Calculated properties

Within DFT-r2SCAN, zinc-blende Sn₀.₅Ge₀.₅ is found to have a calculated density of 5.521 g cm⁻³, a nearest-neighbor distance averaged over all atoms of 2.654 angstrom, a unit cell dimension a of 6.129 angstrom and a shortest Sn nearest-neighbor distance of 2.654 angstrom.